Simulation summary

When monoclinic CsHS (cesium hydrogen sulfide) (P21/m, monoclinic) (-1% biaxial strain in the (010) plane) is calculated with r2SCAN meta-GGA, the lattice constant a is 4.831 Å, the lattice constant b is 5.440 Å, the lattice constant c is 7.192 Å, the density is 2.984 g/cm³, the mean distance to the nearest neighbour is 1.971 Å and the shortest distance from S to its first shell of neighbours is 1.344 Å.
We ran vdW-DF3-opt1 on monoclinic indium gold antimonide (InAu2Sb) (Pm, monoclinic) and found that its density of states within about 0.2 eV of the Fermi level is 0.402 states/eV per atom and its mean Fermi velocity is 8.939 10⁵ m/s.
We ran HSE06 hybrid DFT on rhombohedral vanadium lead oxide (VPbO2) (R-3m, rhombohedral) (+2% uniaxial strain along [11-20]) (remark: doubtful: the cells may be in different spin or electronic states, so their differences needn't come from the stated change) and found that its density of states within about 0.2 eV of the Fermi level is 0.100 states/eV per atom, its spin polarisation near the Fermi level is 22.97 %, its energy relative to the unstrained cell is -6.379 meV/atom and its uniaxial stress, positive in tension is 0.531 GPa.
We ran DFT (PBEsol) on orthorhombic magnesium tin telluride (Mg4SnTe5) (Immm, orthorhombic) and found that its lowest optical phonon at the zone centre (negative if imaginary) is 48.64 cm⁻¹.
When trigonal strontium lead vanadium oxide (SrPbV2O8) (P-3, trigonal) is calculated with HSE06 hybrid DFT, the calculated band gap is 3.92 eV.
We ran DFT (PBEsol) on rhombohedral Sr2PtNi3 intermetallic (R-3m, rhombohedral) (remark: without LO-TO splitting) and found that its highest zone-center phonon is 205 cm⁻¹.
When monoclinic InGa2AlN2As2 (Cm, monoclinic) is calculated with r2SCAN+SOC, the density of states within about 0.2 eV of the Fermi level is 0.056 states/eV per atom.
We ran r2SCAN meta-GGA on cubic sodium gold titanium sulfide (NaAu3TiS4) (P-43m, cubic) (remark: without LO-TO splitting) and found that its highest zone-center phonon is 376 cm⁻¹.
We ran r2SCAN-L on Mg3In (P63/mmc) and found that its calculated band gap is 0.00 eV. When Mg3In (AuCu3 type, Pm-3m) is measured, the band gap is 0 eV (a metal, no gap).
When monoclinic niobium titanium tungsten silicide (NbTiWSi6) (P2, monoclinic) is calculated with SCAN, the density of states within about 0.2 eV of the Fermi level is 0.328 states/eV per atom.
When rhombohedral CaAgTeI (R-3m, rhombohedral) is calculated with SCAN, the hole mass (harmonic mean over directions) is 0.547 m_e.
We ran AM05 on monoclinic In5AlNP5 (Cm, monoclinic) (remark: doubtful: it includes the strain energy of another functional's geometry) and found that its formation energy is -0.18 eV per atom.
We ran DFT (PBEsol) on Zn5MgS6 (C2/m) (remark: without LO-TO splitting) and found that its highest zone-center phonon is 300 cm⁻¹.
When NaLi7O4 (Imm2) is calculated with DFT (PBEsol), the formation energy is -1.70 eV per atom.
We ran HSE06 hybrid DFT on tetragonal RhAu2Zn3 intermetallic (P4/mmm, tetragonal) (remark: doubtful: it includes the strain energy of another functional's geometry) and found that its formation energy is -0.38 eV per atom.
When CaMgS2 (R-3m) is calculated with DD-r2SCANH, the calculated band gap is 4.33 eV.
When LaZnSi (I41md) is calculated with HISS, the volume is 22.5 Å³ per atom.
We ran r2SCAN meta-GGA on tetragonal LiIn2SbTe2 (I-4m2, tetragonal) and found that its volume is 33.9 Å³ per atom.
When orthorhombic yttrium nickel silicide (Y2Ni2Si) (Immm, orthorhombic) (on the lattice of Sc2Ni2Si) is calculated with vdW-DF2, the calculated band gap is 0.00 eV.
We ran HSE06 hybrid DFT on cubic titanium gold nitride (Ti3AuN) (Pm-3m, cubic) (+2% biaxial strain in the (001) plane) and found that its density of states within about 0.2 eV of the Fermi level is 0.357 states/eV per atom, its spin polarisation near the Fermi level is 29.83 %, its largest spin moment on one atom is 0.462 μB, its energy relative to the unstrained cell is -10.47 meV/atom and its mean in-plane stress, positive in tension is 3.975 GPa.
When tetragonal LaYAuZn intermetallic (P4mm, tetragonal) is calculated with DFT (PBEsol), the calculated band gap is 0.00 eV.
We ran HISS on triclinic LiSrCuCl5F (P1, triclinic) and found that its volume is 21.4 Å³ per atom.
When tetragonal zirconium niobium arsenide (ZrNbAs) (I4/mmm, tetragonal) is calculated with TM, the volume is 18.1 Å³ per atom.
We ran DFT-LDA on cubic scandium gold sulfide (Sc5AuS8) (F-43m, cubic) and found that its electron effective mass is 0.33 electron masses.
When trigonal Sn2GeSi5 (P3m1, trigonal) (-1.6% biaxial strain in the (0001) plane) is calculated with r2SCAN meta-GGA, the lattice constant a is 3.987 Å, the lattice constant c is 13.51 Å, the density is 4.022 g/cm³, the mean distance to the nearest neighbour is 2.440 Å, the shortest distance from Ge to its first shell of neighbours is 2.405 Å and the longest distance from Ge to its first shell of neighbours is 2.434 Å.
When antiperovskite Ni3ZnC (+1.6% biaxial strain in the (001) plane) is calculated with DFT-LDA (remark: without LO-TO splitting), the highest zone-center phonon is 717 cm⁻¹.
We ran PET-OMat-S (machine-learned potential) on monoclinic Ti4MoWAl6 intermetallic (C2/m, monoclinic) (+1.6% uniaxial strain along [010]) and found that its lowest optical phonon at the zone centre (negative if imaginary) is 111.4 cm⁻¹.
When monoclinic Ga4NPAs2 (Pm, monoclinic) is calculated with vdW-DF3-opt2, the calculated band gap is 0.00 eV.
We ran TASK on orthorhombic Mg2Hg2SSeTe2 (Cmm2, orthorhombic) and found that its hole mass (harmonic mean over directions) is 0.334 m_e.
When Sr2SnS4 (P21/m) is calculated with HSE06 hybrid DFT, the calculated smallest direct gap is 3.220 eV and the hole mass (harmonic mean over directions) is 0.700 m_e.
We ran r2SCAN meta-GGA on rhombohedral Sn2Hg3Se2Te3 (R3m, rhombohedral) and found that its density of states within about 0.2 eV of the Fermi level is 0.275 states/eV per atom.
We ran vdW-DF2 on cubic strontium gallium niobium oxide (Sr2GaNbO6) (Fm-3m, cubic) and found that its volume is 13.2 Å³ per atom.